Calculated properties

At the r2SCAN+rVV10 level, a freestanding ZrO$_2$ membrane with (001) faces and 4 cation layers, derived from the polar oIII polymorph (Pca2_1) (polar axis c, 1×2 cell, with 1 × (O²⁻ added on the positive face and O²⁻ taken off on the negative face) per 53 Å² cell) (remark: not checked against measurements; it may have no barrier to the lower form; only metastable) shows a distance between cation planes 1 and 2, counting from the positively polarised side of 2.440 Å, a distance between cation planes 2 and 3, counting from the positively polarised side of 2.533 Å and a distance between cation planes 3 and 4, counting from the positively polarised side of 2.465 Å.
According to r2SCAN+rVV10, a free-standing (001) film of 8 cation layers cut from tetragonal (P42/nmc) HfO2 (indexed on a 3.6 × 3.6 × 5.2 Å cell, in-plane lattice relaxed, with areas as cut, bare) (remark: not checked against measurements; the film left that phase as it relaxed, and what it became depends on the search) has a d_1,2 (cation layers numbered from the surface, mean of both surfaces) of 2.439 Å, a d_2,3 (cation layers numbered from the surface, mean of both surfaces) of 2.721 Å, a d_3,4 (cation layers numbered from the surface, mean of both surfaces) of 2.424 Å and a d_4,5 (cation layers numbered from the surface, mean of both surfaces) of 2.714 Å.
At the r2SCAN+rVV10 level, a free-standing (110) film of 6 cation layers cut from monoclinic (P21/c) Hf0.5Zr0.5O2 (Hf and Zr in alternate planes, bare) (remark: not checked against measurements) shows a d_1,2 (cation layers numbered from the surface, mean of both surfaces) of 1.249 Å, a d_2,3 (cation layers numbered from the surface, mean of both surfaces) of 2.293 Å and a d_3,4 (cation layers numbered from the surface, mean of both surfaces) of 1.380 Å.